Calculated properties

Task: estimate the r2SCAN result for the point defect Au_{Ti} in Ti2AlN (space group P6_3/mmc, No. 194).
Answer: partial charge on gold from Bader analysis -1.85 e, local magnetic moment on Au 0 Bohr magnetons, Ω_rel 5.8 Å³, d_min(Au-Al) 2.48 Å, d_min(Au-N) 2.73 Å and d_min(Au-Ti) 3.06 Å